We ran GGA-PBEsol on tetragonal SrVSb₂ (I4/mmm, No. 139) (+0.5% biaxial strain in the (110) plane) and found that its strain perpendicular to the (110) plane is -0.433 %.
We ran GGA-PBE on tetragonal TaVTe₈ (P422, No. 89) (+3.6% biaxial strain in the (110) plane) and found that its strain perpendicular to the (110) plane is -1.315 %.
When tetragonal Ba₂SrCaTi₄O₁₂ (I4/mmm, No. 139) (+2% biaxial strain in the (110) plane) is calculated with DFT-LDA, the strain perpendicular to the (110) plane is -1.372 %.
We ran GGA-PBEsol on tetragonal CaLaSn₆ (P4/mmm, No. 123) (-1% biaxial strain in the (110) plane) and found that its strain perpendicular to the (110) plane is 0.662 %.
We ran GGA-PBE on rutile GeO2 (P42/mnm) (+0.75% biaxial strain in the (110) plane) and found that its strain perpendicular to the (110) plane is -0.222 %.
When tetragonal Mn₂PtPd₅ (P4/mmm, No. 123) (-0.8% biaxial strain in the (110) plane) is calculated with GGA-PBEsol, the strain perpendicular to the (110) plane is 0.731 %.
We ran GGA-PBEsol on TaNbC2 (P4/mmm) (+0.75% biaxial strain in the (110) plane) and found that its strain perpendicular to the (110) plane is -0.240 %.
When MnFe3 (P4/mmm) (+2% biaxial strain in the (110) plane) is calculated with GGA-PBE, the strain perpendicular to the (110) plane is -2.307 %.